DFT results

Ga4As2BiP (#82), +1.6% biaxial strain in the (110) plane
functional: HSE12s
calculated energy band gap: 0.49 eV

ZrNi6Al (#123), -1.5% biaxial strain in the (110) plane
functional: r2SCAN
DOS within ~0.2 eV of EF: 0.676 states/eV per atom
E(ε) − E(0): 5.677 meV per atom
mean in-plane normal stress in the tension-positive convention: -5.264 GPa